HISS gives a Ge vacancy near the interface of pseudomorphic Si0.5Ge0.5 on Si(001) (3.5 Å into the Si0.5Ge0.5 from interface 1, at a site bonded to 2 Ge + 2 Si) (remark: one site in one model; the same calculation in HSE06 missed its lab check) a transition level above valence band of Si0.5Ge0.5 (-1/-2) of 0.67 eV.